Task: estimate the optB88-vdW//rev-vdW-DF2 result for decomposition of adsorbed Ru(PF$_3$)$_4$ to adsorbed Ru(PF$_3$)$_3$ and adsorbed PF$_3$ on Al/Ru-terminated RuAl(110) (remark: the same calculation in rev-vdW-DF2 missed its lab check).
Answer: energy barrier for the surface reaction from the adsorbed initial state 0.42 eV

Q: What does rev-vdW-DF2 give for breakdown of Rh(CH$_2$CHCH$_2$)(CO)$_2$* into Rh(CH$_2$CHCH$_2$)(CO)* and CO* on an Rh(211) surface carrying a preadsorbed O layer of 7.5 atoms per nm² (A = 1.07 nm²) (remark: this method missed its lab check on clean surfaces' barriers; the layer rearranges into a higher form than its reference, and a lower one may exist)?
A: The energy barrier for the surface reaction from the adsorbed initial state is 0.33 eV and the apparent activation barrier, referenced to the gas-phase reactant is -2.12 eV.

Task: estimate the RPBE//rev-vdW-DF2 result for the reaction Ru(C2H5)Cp(CO)2* → Ru(C2H4)Cp(CO)2* + H* on Ru(10-15) precovered with 1.8 (Cp) per nm² (A = 1.69 nm²) (remark: the barrier may be far too high, as the path may not begin at the reactant's lowest pose).
Answer: energy barrier for the surface reaction from the adsorbed initial state 1.35 eV and apparent activation barrier, referenced to the gas-phase reactant 0.80 eV

Q: What does rev-vdW-DF2 give for HCOOH* → COOH* + H* on Ir(111) at a MeCp precoverage of 1.9 nm⁻² (A = 1.61 nm²) (remark: this method missed its lab check on clean surfaces' barriers)?
A: The energy barrier for the surface reaction from the adsorbed initial state is 0.36 eV and the reverse reaction barrier with respect to separately adsorbed products is 1.17 eV.

Task: estimate the rev-vdW-DF2 result for Mo(acac)3* -> Mo(CH$_3$C(O)CC(CH$_3$)O)(acac)2* + H* on Mo(110), Si precoverage 11.4 per nm² (1.75 nm² cell, acac: acetylacetonate) (remark: this method missed its lab check on clean surfaces' barriers).
Answer: energy barrier for the surface reaction from the adsorbed initial state 0.77 eV and apparent activation barrier, referenced to the gas-phase reactant -0.89 eV

Task: estimate the optB88-vdW//rev-vdW-DF2 result for the reaction Hf(N(CH3)2)(NH3)(Cp)* → Hf(N(CH3)2)(NH2)(Cp)* + H* on Hf/N-terminated HfN(100) (remark: the same calculation in rev-vdW-DF2 missed its lab check; the barrier may be too low, as DFT didn't follow the whole path).
Answer: energy barrier for the surface reaction from the adsorbed initial state 0.52 eV

Task: estimate the rev-vdW-DF2 result for the reaction Al(C2H5)F* → AlF* + C2H5* on Al-terminated Ni2Al3(10-11) (remark: this method missed its lab check; the barrier may be too low, as DFT didn't follow the whole path).
Answer: energy barrier for the surface reaction from the adsorbed initial state 0.39 eV

Task: estimate the rev-vdW-DF2 result for CH$_2$NH$_2$* dissociating to CH$_2$* + NH$_2$* on Al/Cu-terminated θ-CuAl$_2$ (101) (remark: this method missed its lab check).
Answer: energy barrier for the surface reaction from the adsorbed initial state 1.31 eV

Q: What does rev-vdW-DF2 give for Co(CO)$_3$(NO)_ad → Co(CO)$_2$(NO)_ad + CO_ad on I-precovered CoSi$_2$(111) (Si-term., 5.4 I_ad/nm²) (A = 1.12 nm²) (remark: this method missed its lab check on clean surfaces' barriers; DFT didn't follow the whole path)?
A: The energy barrier for the surface reaction from the adsorbed initial state is 0.72 eV and the apparent activation barrier, referenced to the gas-phase reactant is 0.42 eV.

Task: estimate the rev-vdW-DF2 result for AlH(CH$_3$)Cl* → AlH(CH$_3$)* + Cl* on the Al-terminated NiAl(100) surface (remark: this method missed its lab check).
Answer: energy barrier for the surface reaction from the adsorbed initial state 0.18 eV and apparent activation barrier, referenced to the gas-phase reactant -2.35 eV

Task: estimate the r2SCAN+rVV10//rev-vdW-DF2 result for Si$_3$H$_8$* → SiH$_3$SiHSiH$_3$* + H* on Ni/Si-terminated NiSi(111) with 1.9 (Cp) per nm² already adsorbed (A = 1.54 nm²) (remark: the same calculation in rev-vdW-DF2 missed its lab check on clean surfaces' barriers; the saddle has no imaginary mode on a rigid slab; getting through the layer probably has a higher barrier; the top lies below the separated reactants or products).
Answer: energy barrier for the surface reaction from the adsorbed initial state -0.08 eV, reverse reaction barrier with respect to separately adsorbed products 1.49 eV and apparent activation barrier, referenced to the gas-phase reactant -0.66 eV

Task: estimate the RPBE//rev-vdW-DF2 result for the reaction Mo(C6H6)2* → Mo(cyclo[CCHCHCHCHCH])(C6H6)* + H* on Mo/Si-terminated tetragonal MoSi2(110) (remark: the reactant is unbound in this method, so this means little).
Answer: energy barrier for the surface reaction from the adsorbed initial state 0.61 eV

Q: What does RPBE//rev-vdW-DF2 give for the surface reaction cyclo[CH(SiH$_2$)CHCHCHCH]* -> cyclo[CH(SiH)CHCHCHCH]* + H* on the (131) face of C54 TiSi$_2$, Si/Ti-terminated, in the a < b < c setting (remark: an adsorbate has partly split)?
A: The energy barrier for the surface reaction from the adsorbed initial state is 0.48 eV.

Q: What does r2SCAN+rVV10//rev-vdW-DF2 give for the dissociation of adsorbed C$_2$H$_5$ into adsorbed CH$_3$CH and H on the C-covered, Al-terminated Al$_3$Ti(110) surface (10.7 C nm⁻²) (A = 1.4 nm²) (remark: the same calculation in rev-vdW-DF2 missed its lab check on clean surfaces' barriers; the surface itself rearranges; the layer rearranges into a lower form than its reference; the layer has a lower arrangement that the search missed; the barrier may be too high, as the path starts above the reactants' lowest state; counts from the reactant's rearranged layer; the top may be too high, as its layer is in a higher form than the reactant's; may include a further rebuilding of the surface)?
A: The energy barrier for the surface reaction from the adsorbed initial state is 1.88 eV.

Task: estimate the optB88-vdW//rev-vdW-DF2 result for the reaction CH3NC(CH3)(O)NCH3* → Me-amd* + O* on Co(0001) (Me-amd: N,N'-dimethylacetamidinate) (remark: the same calculation in rev-vdW-DF2 missed its lab check).
Answer: energy barrier for the surface reaction from the adsorbed initial state 0.16 eV

Task: estimate the r2SCAN+rVV10//rev-vdW-DF2 result for the CHNH* → CNH* + H* step on Al-terminated D0₂₃-ZrAl$_3$(110) (remark: the same calculation in rev-vdW-DF2 missed its lab check; a much lower path may exist).
Answer: energy barrier for the surface reaction from the adsorbed initial state 1.50 eV

Q: What does r2SCAN+rVV10//rev-vdW-DF2 give for Cl loss from adsorbed AlCl₃ to give AlCl₂* and Cl* on the Al/Sc termination of Al₃Sc(111) after preadsorption of 5.2 I atoms nm⁻² (surface cell area 1.16 nm²) (remark: the same calculation in rev-vdW-DF2 missed its lab check on clean surfaces' barriers; the saddle has no imaginary mode on a rigid slab; the layer rearranges into a higher form than its reference, and a lower one may exist)?
A: The energy barrier for the surface reaction from the adsorbed initial state is 0.40 eV.